Simulation summary

PBEsol run on isolated Mo adatom on the single-layer Cu0.75Mo0.25/Cu(100) surface alloy (remark: not checked against measurements; a lower route may have been missed; the added element's arrangement is assumed) finished: hopping barrier along the easiest diffusion direction = 1.038 eV, activation energy for adatom exchange with a surface atom = 0.305 eV
r2SCAN+rVV10 run on a single Cu adatom on two layers of pseudomorphic Nb on Ta(110) (remark: not checked against measurements; the added element's arrangement is assumed) finished: hopping barrier along the easiest diffusion direction = 0.262 eV